First-principles data

compound, space group, system, functional, result
Al₃PAsSb, Cm, at 1.5 GPa, r2SCAN, "lowest optical-branch frequency at the BZ center (negative for an imaginary mode) 82.41 cm-1; average κ_L at 300 K 38.47 W/m·K; κ_l,avg (300 K, no isotope scattering) 39.06 W/m·K"
Au₂SrBa₄S₇O, Cm, +1.5% biaxial strain in the (100) plane, HSE06, volume per atom 26.9 Å³ per atom
Al₃CoPt₂, P4/mmm, -1.5% uniaxial strain along [110], HISS, lowest optical-branch frequency at the BZ center (negative for an imaginary mode) 51.00 cm-1
Li2TaNbO6, Amm2, -0.5% biaxial strain in the (001) plane, TASK, computed minimum direct band gap 4.588 eV